Simulation summary

Be1 Te2 Zn1 (space group Cm, No. 8); r2SCAN; bulk modulus B: 55 GPa
Ti6CSb2 (space group Fm-3m), (111) surface, 14.3 Å film; PBEsol; electron work function: 4.04 eV
MgHfZrZn (space group P4mm), (110) surface, 4.4 Å film; HSE06; computed energy band gap: 0.00 eV
tetragonal yttrium fluorosulfide; HSE06; computed energy band gap: 2.24 eV
Hf2 S5 Se3 Zr2 (space group P3m1, No. 156), As on the S site (site 5 of 5), 1 in 15; HISS; computed highest occupied to lowest unoccupied eigenvalue gap: 0.807 eV; net spin magnetic moment per cell: 1 μ_B; max. atomic spin moment m<sub>s</sub>: 0.460 μ_B
BaRu2O8 (space group P-1); PBEsol+DMFT; largest persistent d-electron local moment in the paramagnet: 0.484 μ_B; max. instantaneous d moment: 1.716 μ_B
Ti3AlC (space group Pm-3m), Nb substituting for Ti, 1 in 24; PBEsol; density of states within about 0.4 eV of the Fermi energy: 0.677 states/eV per atom
TaNb12Sb3 (space group Pmmm); PBEsol; bulk modulus B: 186 GPa
Au3 Cu1 In1 (space group P2<sub>1</sub>/c, No. 14); HSE06; computed energy band gap: 0.00 eV
Cu<sub>2</sub>GeTe<sub>3</sub> (copper germanium telluride) (space group Cm, No. 8), As on the Ge site, 1 in 5; r2SCAN (remark: doubtful: the average over energy may be far from the value at the Fermi level itself, and can even change the other way); density of states within about 0.4 eV of the Fermi energy: 0.248 states/eV per atom
Hf1 N4 Nb2 Zr1 (space group P-6m2, No. 187); r²SCAN+SOC; density of states within about 0.4 eV of the Fermi energy: 0.363 states/eV per atom
PtSSe (space group C2/m), sheet, 4 layers; BEEF-vdW; ionization energy: 5.59 eV
C4 Ge2 Pb1 Si3 Sn2 (space group P1, No. 1); PET-OMat-S (machine-learned potential) (remark: doubtful: the cell and its end members may not have kept one structure); enthalpy of mixing ΔH<sub>mix</sub> from the Cm end members Sn<sub>3</sub>Si<sub>3</sub>C<sub>4</sub>Ge<sub>2</sub> and Pb<sub>3</sub>Si<sub>3</sub>C<sub>4</sub>Ge<sub>2</sub>: 36.28 meV atom⁻¹
Gd1 In1 Ir1 (space group P31m, No. 157), Mn on the Ir site (next to 6 Gd and 3 In), 1 in 9; PBEsol; density of states within about 0.4 eV of the Fermi energy: 0.792 states/eV per atom; degree of spin polarisation around E<sub>F</sub>: -12.32 %; net spin magnetic moment per cell: 66.81 μ_B; max. atomic spin moment m<sub>s</sub>: 6.981 μ_B
Cu6 Pt1 Zn1 (space group P4/mmm, No. 123), neutral Pt-site vacancy, 32-atom cell, from the pure elements; PET-OMat-S (machine-learned potential); formation energy: 1.91 eV
Se3 Ta1 Tl1 (space group Pnma, No. 62), (001) facet, 22.1 Å film; PBEsol; ionization energy: 5.03 eV
Au2 Mg1 Y1 (space group P6<sub>3</sub>/mmc, No. 194); HSE06; density of states within about 0.4 eV of the Fermi energy: 0.450 states/eV per atom
Al4 As3 N1 (space group C2, No. 5); AM05; density of states within about 0.4 eV of the Fermi energy: 0.147 states/eV per atom
Ge2 I8 K1 Rb3 (space group Amm2, No. 38); r2SCAN; heat of formation: -1.23 eV/atom
Cs1 Na2 Rb1 Se2 (space group P4mm, No. 99), neutral Rb-site vacancy, 24-atom cell, from the pure elements; AM05 (remark: doubtful: it includes the strain energy of another functional's geometry); formation energy: 2.50 eV
Hf1 In2 Ir2 Pd1 Ti2 Zn1 (space group Amm2, No. 38); PET-MAD-S 1.6 (machine-learned potential); arithmetic mean of the Voigt and Reuss shear moduli: 61.95 GPa; Hill-averaged Young's modulus: 161.4 GPa; highest Γ-point phonon frequency of the simulation cell: 267.2 1/cm; enthalpy of mixing ΔH<sub>mix</sub> from the Amm2 end members Ti<sub>3</sub>Ir<sub>2</sub>PdZnIn<sub>2</sub> and Hf<sub>3</sub>Ir<sub>2</sub>PdZnIn<sub>2</sub>: 10.26 meV atom⁻¹; ν (Hill average): 0.303; longitudinal acoustic velocity (polycrystalline average): 4.369 km/s
C2 N2 Ta1 Zr3 (space group R-3m, No. 166); optB88-vdW; density of states within about 0.4 eV of the Fermi energy: 0.307 states/eV per atom
Ge1 Si3 W2 (space group Immm, No. 71); LDA (remark: doubtful: it includes the strain energy of another functional's geometry); heat of formation: -0.30 eV/atom
Ba5 O4 (space group I4/m, No. 87), (100) facet, 8.7 Å film; HSE06 (remark: doubtful: it includes the strain energy of another functional's geometry); specific surface energy: 0.24 J/m²